r2SCAN+rVV10 predicts that C4H6ClN3Zn [P21/c] has a mean on site force constant (Zn) of 171 N/m, a mean on site force constant (C) of 844 N/m, a mean on site force constant (N) of 643 N/m, a mean on site force constant (H) of 224 N/m and a mean on site force constant (Cl) of 70 N/m.

r2SCAN+rVV10 predicts that CuAsO4 [C2/m] (at 600 K) has a median speed (heat carriers along the best direction) of 4.6 km/s and a median lifetime (heat carriers along the best direction) of 4.2 ps.